Within r²SCAN on r²SCAN+rVV10 geometries, a free-standing (101) slab of polar orthorhombic (Pca21) ZrO2 with 5 cation layers (polar axis [001], no adsorbates) (remark: not checked against measurements; includes the effect of the field from its faces' net charge; it may have no barrier to the lower form; only metastable) is found to have a slab energy in excess of the bulk crystal divided by the total area of both surfaces of 1.786 J/m^2 and a relative energy ΔE referenced to monoclinic P21/c bulk of 876.7 meV per cation.
Within DD-PBE0 on HSE06 geometries, a lithium-on-aluminum substitution paired with a scandium-on-aluminum substitution in wurtzite AlN (charge -1, spin 1/2, about Cs symmetry, nucleus: Al with 4 N at 1.88 to 1.91 Å, 2.92 Å from the atom with the most spin) is found to have an aluminum-27 nuclear quadrupole coupling eQV_zz/h of 1.87 MHz and a Voronoi atomic spin population ρ of -0.002 electrons.
the reaction Co(CH3C(O)CC(CH3)O)(acac)2* → Co(acac)2* + CH3C(O)CC(CH3)O* on Co/Si-terminated CoSi2(110) (acac: acetylacetonate) was studied in RPBE//rev-vdW-DF2 (remark: this method puts whole depositions too far uphill; the surface itself rearranges), where its reaction energy with each species adsorbed separately equals -0.87 eV.
A cobalt-on-germanium substitution in argutite (GeO2) (charge 0, spin 1/2, about D2h symmetry, nucleus: Ge with 6 O at 1.87 to 1.92 Å, 3.42 Å from the atom with the most spin, mean of 4 alike) was studied in r²SCAN on HSE06 geometries (remark: the isotropic part lacks core polarization), where its isotropic component of the germanium-73 hyperfine tensor equals -0.16 MHz and its ⁷³Ge dipolar hyperfine constant T (A∥ = a_iso + 2T) equals -0.05 MHz.
Within PBEsol ΔSCF on r²SCAN+rVV10 geometries, a C atom (bonded to 2 H, N and C; C-N 1.47 Å, C-C 1.52 Å; one of 3 alike) of intact adsorbed Zr(NEtMe)4 on clean Ir(111) (coverage 0.63 × 10¹⁴ cm⁻²) (remark: its lab check passed, but had no case like this) is found to have a C 1s core-level binding energy (CLBE, Fermi-level reference, aligned to one measured peak) of 284.66 eV.
Within r²SCAN, a tungsten-on-hafnium substitution paired with a vacancy on the oxygen sublattice in monoclinic HfO2 (P21/c, no. 14) (O site in a shell of 4 Hf, mean radius 2.20 Å, charge states +1 and 0 with net moments of 1 μB and 2 μB respectively) (remark: such energies were too low in their lab check) is found to have a vertical optical emission energy, conduction band to defect, charge +1 before capture of 0.76 eV and a vertical absorption energy for exciting an electron from the defect at charge 0 to the conduction band of 2.35 eV.
The band of the Si-O stretch of OH bonded to Hf and Si (one mode per cell) at the reacting site before the step O-Hf(OMe)3* → O-HfH(OMe)2* + H2C=O (earlier: Hf(OMe)4 monomer binds at O-H and loses OMe as MeOH) on SiO2(101) (α-cristobalite, 4.9 single silanols/nm²) (simulation cell of 1.6 nm²) was studied in rev-vdW-DF2 (remark: such values missed their lab check in r2SCAN+rVV10), where its vibrational frequency in the harmonic approximation equals 821 cm^-1.
Within PBE0-D3(BJ) on r²SCAN+rVV10 geometries, the reaction Si-N + CH3OH → Si-OCH3 + H-N of one molecule with one Si-N bond in Si2N2O (amorphous) (one representative bond, length 1.75 Å, reacting Si center with 1 O and 3 N neighbors, departing N with 3 Si at 87° and 134° relative to the bond) (remark: the same calculation in r2SCAN+rVV10 missed its lab check on reaction energies; a learned potential made the glass; other bonds change too; the attacked bond doesn't fully break) is found to have an E(product) − E(empty glass) − E(free molecule) of 1.76 eV.
Within RPBE//r²SCAN+rVV10, the reaction CH3(g) + H* → CH4(g) (abstraction by a radical) at a surface Ge atom on H/Ge(110) (surface supercell of 1.36 nm²) (remark: not checked against measurements) is found to have an adsorption energy of the reactant before it reacts (negative values mean binding) of 0.04 eV, a reaction energy ΔE, separated reactants → separated products of -1.72 eV, a reaction energy from separated reactants to adsorbed products, before desorption of -1.69 eV and a desorption energy E_des (gaseous product) of -0.03 eV.
Within HSE, a nitrogen-on-oxygen substitution paired with a titanium-on-indium substitution in bixbyite In2O3 (charge +1, spin 1/2, on the In site with 6 O at a mean 2.19 Å, about C1 symmetry, nucleus: In with 5 O at 2.14 to 2.22 Å and 1 N at 2.21 Å, 2.21 Å from the atom with the most spin) (remark: this charge is never the stable one; the isotropic part lacks core polarization) is found to have a smallest-magnitude principal value of the ¹¹⁵In hyperfine tensor of -150 MHz, an indium-115 hyperfine tensor eigenvalue with the second-largest absolute value of -151 MHz and a largest-magnitude principal value of the ¹¹⁵In hyperfine tensor of -155 MHz.
V_O + N near the interface of a-Al2O3 on a-In3GaZn2O8 (d_int = 6.7 Å (in a-In3GaZn2O8, from interface #2)) was studied in HSE (remark: one site in one model; shallow levels aren't counted; includes a wider rearrangement of the stack; a more oxidized form may be more stable; its depth differs with its charge), where its stable defect charge at EF − EV = 0, with EV that of a-In3GaZn2O8 equals 5 e.
Within binary-encounter-Bethe (BEB) theory on G0W0 levels//ωB97X-D3(BJ), gaseous CuCl(C2Me2) (name: (2-butyne)chlorocopper) (remark: not checked against measurements) is found to have an electron collisional ionisation rate coefficient in a Maxwellian plasma with kT_e = 2 eV of 4.2e-16 m³/s, an electron collisional ionisation rate coefficient in a Maxwellian plasma with kT_e = 3 eV of 3.1e-15 m³/s, an electron collisional ionisation rate coefficient in a Maxwellian plasma with kT_e = 5 eV of 1.9e-14 m³/s and an electron collisional ionisation rate coefficient in a Maxwellian plasma with kT_e = 10 eV of 1e-13 m³/s.
Within r²SCAN, one He atom captured by the Ni monovacancy in Ni2Si (Pnma, no. 62) (symmetry-distinct Ni site of lowest energy, 5 He–Si and 8 He–Ni contacts) is found to have a partial charge on helium from Bader analysis of -0.11 e and a QTAIM atomic basin volume of He of 4.8 Å3.
Within r²SCAN+rVV10, a bilayer of GaSe-type GaInSe2 (Se-In-Ga-Se from the bottom) on ZrSe2 in AbC BaaB stacking (sites lettered from the bottom, anions in capitals, strained to a common lattice) (remark: not checked against measurements) is found to have an energy relative to AbC AccA stacking of 14.63 meV per unit cell, a perpendicular distance between facing atomic planes of neighbouring layers of 3.219 Å, an electrostatic potential offset between vacuum plateaus (top minus bottom) of 263.3 mV, an interlayer shear mode (SM) frequency for rigid layers of 10.8 cm^-1, a LB mode frequency (rigid-layer approximation) of 26.3 cm^-1 and a net electron gain of the top layer from the bottom layer of 0.80 ×10¹² cm⁻².
C replacing O, plus added H, near the interface of an amorphous Al2O3 layer on amorphous InGaZn4O7 (d_int = 0.3 Å (in a-Al2O3, from interface #1)) was studied in HISS (remark: one site in one model; includes a wider rearrangement of the stack; its depth differs with its charge; the passivant doesn't stay bonded at the defect; an unsure charge correction; not checked against measurements), where its binding energy Eb referenced to an isolated H atom, positive for a bound state, with the defect charge unchanged at +6 equals 2.20 eV.
A gain peak (mostly the antisymmetric B-H stretch of BH2 bonded to Ge) in the infrared difference spectrum (after less before, reacting groups only, field normal to the surface, 20 cm-1 line width) of the step BH3(g) → BH2* + H* (at two bonded surface atoms (bare Ge and bare Ge)) on otherwise H-covered Si(110) (1.3 nm² cell) was studied in r²SCAN+rVV10 (remark: not checked against measurements; the product may have lower forms), where its gain in integrated IR intensity per cell, taken as that of one line of matching height equals 1.9 km/mol.
the aqueous cleavage of the In-O bond of [In(OH)3-OSi(OH)3]⁻ (a cluster model of a silicate of In) by H2O2 (keeping its O-O bond) (3 extra explicit H2O, [etchant] = 1 M, incoming ligand coordinates to the metal first) was studied in r²SCAN-D4/SMD//B3LYP-D4 (remark: this method missed its lab check; includes the metal's uptake of water; the metal may hold too few waters; forms with a further bridge, which can be much lower, were left out), where its ΔG of the reactant complex vs. separated reactants (25 °C) equals -27.1 kJ mol⁻¹, its activation free energy from the separated reactants to the first transition state (In–O bond formation) at 25 °C equals -15.5 kJ mol⁻¹, its G_rel of the 1st intermediate (intact bond, new metal-bound group other than H2O, T = 25 °C, referenced to separated reactants) equals -23.1 kJ mol⁻¹, its Gibbs free energy change from the isolated reactants to the second transition state (involving 2 H transfers) at 25 °C equals -12.8 kJ mol⁻¹ and its Gibbs free energy of the second intermediate (bond intact, new non-water ligand on the metal) relative to the separated reactants at 25 °C equals -7.6 kJ mol⁻¹.
Mg/Si co-doped rocksalt Al0.67Sc0.33N with 8.33% Mg and 8.33% Si on the cation sites (fully relaxed Al24Sc16Si4Mg4N48 supercell, one special quasi-random structure) was studied in HSE06 on r²SCAN+rVV10 geometries (remark: this method missed its lab check), where its theoretical band gap (counting any defect levels) equals 2.5 eV.
Within RPBE ΔSCF on r²SCAN+rVV10 geometries, a surface Ti atom (bonded to 5 N, and to Cl of the adsorbate; 0.1 Å below the adsorbate-free surface's top heavy atom; one of 3 alike) beside intact adsorbed SiMeCl3 on clean TiN(100) slab (coverage 0.86 × 10¹⁴ cm⁻²) (remark: its lab check passed, but had no case like this; at best metastable, as a reacted form is lower) is found to have a Ti 2p3/2 chemical shift referenced to the substrate's own Ti 2p3/2 line of 0.03 eV.
The reaction Si-N + CH3OH → Si-OCH3 + H-N of one molecule with one Si-N bond in SiOCN glass (H atomic fraction 11%, model stoichiometry Si40O40N18C10H14) (one representative bond, length 1.74 Å, reacting Si center with 2 O and 2 N neighbors, departing N with 3 Si at 107° and 124° relative to the bond) was studied in r²SCAN+rVV10 (remark: this method missed its lab check on reaction energies; the glass is a bond-switching model), where its E(product) − E(empty glass) − E(free molecule) equals 0.97 eV.
Within ωB97M-V//ωB97X-D3(BJ), the gas-phase reaction CpMo(CO)2(CH2CHCH2) + BCl3 → CpMo(CO)2Cl + BCl2CH2CHCH2 (remark: not checked against measurements) is found to have a molar reaction enthalpy ΔrH at T = 298 K of 73.2 kJ mol⁻¹, a Gibbs free energy of the products relative to the reactants at 100 °C and 1 bar of 53.5 kJ mol⁻¹, a Gibbs free energy of the products relative to the reactants at 200 °C and 1 bar of 49.1 kJ mol⁻¹, a Gibbs free energy of the products relative to the reactants at 300 °C and 1 bar of 44.7 kJ mol⁻¹ and a Gibbs free energy of the products relative to the reactants at 400 °C and 1 bar of 40.5 kJ mol⁻¹.
The band of the rock of CH2 bonded to C and two Ru (mixed with the twist of CH2 bonded to C and two Ru; wag of CH2 bonded to C and two Ru; the 2nd highest in wavenumber of 3 such; one mode per cell) at the reacting site after the step Et* → CH2=CH2* + H* (earlier: Et is adsorbed alone) on clean Ru(0001) (simulation cell of 1.0 nm²) was studied in GGA-PBEsol (remark: not checked against measurements; the product may have lower forms), where its out-of-plane IR intensity per cell equals 0.0 km/mol.
MoS2 (P63/mmc, no. 194) (polytype 2H, shear plane (0001), shear direction [2-1-10], other σij = 0) was studied in optB88-vdW, where its τ_true at shear strain γ = 1.4% equals 0.18 GPa, its τ_true at shear strain γ = 3.5% equals 0.42 GPa, its τ_true at shear strain γ = 5.2% equals 0.52 GPa, its τ_true at shear strain γ = 6.1% equals 0.54 GPa, its τ_true at shear strain γ = 7% equals 0.55 GPa and its τ_true at shear strain γ = 7.9% equals 0.54 GPa.
Within HSE, an O vacancy with added 2 H near the interface of HfO2/SiO2 on Si(001) (depth 0.1 Å into a-SiO2 above interface 1, the upper Si(001) face) (remark: one site in one model) is found to have a net spin magnetic moment in charge state 0 of 0.00 Bohr magnetons.
CH2OH adsorbed on Mo(110) already carrying 5.3 Cl adatoms per square nanometre (A = 1.12 nm²) was studied in rev-vdW-DF2 (remark: the layer rearranges into a higher form than its reference, and a lower one may exist), where its q_Bader(ads) equals -0.45 e, its work function change upon adsorption, ΔΦ equals -0.28 eV and its ω_max of the adsorbate (harmonic) equals 3542 cm^-1.
GaAs (110) surface, bare before adsorption, with 3.0 × 10¹⁴ F atoms/cm² adsorbed (cell area 1.35 nm²) was studied in r²SCAN+rVV10 (remark: a rebuilt layer, which a real surface needn't reach; from a provisional projection), where its ⟨ICOHP⟩ of intact Ga–As back bonds before modification (lifted surface Ga bearing 2 added F) equals -5.55 eV and its mean post-modification ICOHP of the unbroken back bonds to arsenic for a lifted surface gallium atom bonded to 2 of the added fluorine atoms equals -5.05 eV.
Within optB88-vdW//rev-vdW-DF2, the surface reaction CH3CH(CH3)OH(ads) → CH3CH(CH2)OH(ads) + H(ads) on Rh(111) precovered with 1.9 ethylcyclopentadienyl groups per nm² (A = 1.57 nm²) (remark: the same calculation in rev-vdW-DF2 missed its lab check on clean surfaces' barriers; it binds differently on the clean surface; the clean surface's cell may differ in width) is found to have a ΔETS relative to the clean surface (gas-phase reference for both) of 0.18 eV.
Within transition-state theory on r²SCAN+rVV10, one H2 molecule in MgAl2O4 (amorphous) (at one cell's bottleneck, in a ring of 3 Al, 1 Mg and 4 O atoms, centred 1.68 Å from the nearest atom of the undisturbed glass, closest contact H to Al 1.89 Å) (remark: not checked against measurements; a learned potential made the glass; uncertain by an order of magnitude or more; a real film may be far more permeable) is found to have a cell-specific log10 permeability (mol/(m s Pa), dilute gas, T = 25 °C) of -49.8, a cell-specific log10 permeability (mol/(m s Pa), dilute gas, T = 200 °C) of -36.4 and a cell-specific log10 permeability (mol/(m s Pa), dilute gas, T = 400 °C) of -29.7.
An arsenic-on-nitrogen substitution paired with a cadmium-on-gallium substitution in wurtzite GaN (spin-1/2 center with charge 0, near-Cs symmetry) was studied in PBEsol on HSE06 geometries, where its total spin population on the As atoms equals 0.40 electrons, its total spin population on the Cd atoms equals 0.10 electrons, its total spin population on the Ga atoms equals 0.06 electrons and its total spin population on the N atoms equals 0.43 electrons.
the reaction H2* + Cl* → HCl* + H* on Si-terminated tetragonal MoSi2(112) precovered with 8.1 Cl per nm² (A = 1.24 nm²) was studied in optB88-vdW//rev-vdW-DF2 (remark: the same calculation in rev-vdW-DF2 missed its lab check on clean surfaces' barriers; the surface itself rearranges; the layer rearranges into a lower form than its reference; the layer has a lower arrangement that the search missed; may include a further rebuilding of the surface), where its ETS − EIS, with the reactants adsorbed separately as the initial state equals 1.32 eV and its activation energy of the reverse reaction from the separately adsorbed products equals 1.34 eV.
A sulfur-on-oxygen substitution in B4 ZnO (μ_tot(q = +2) = 0 μB, μ_tot(q = +1) = 1 μB) was studied in HSE (remark: one charge is never the lowest (negative U)), where its E(+2/+1) - E_VBM equals 0.20 eV and its E_CBM - E(+2/+1) equals 2.35 eV.
Within r²SCAN on HSE06 geometries, a scandium-on-hafnium substitution in HfSiO4 (I41/amd, no. 141) (charge 0, spin 1/2, about C1 symmetry, nucleus: O with 1 Si at 1.63 Å, 1 Sc at 2.17 Å and 1 Hf at 2.20 Å, 2.62 Å from the atom with the most spin) (remark: a lower, rearranged state exists; in a test radical the isotropic part was over 25% off the all-electron value) is found to have an isotropic part of the ¹⁷O hyperfine tensor of -5.98 MHz and an A_dip(¹⁷O) (A∥ = A_iso + 2A_dip) of -3.38 MHz.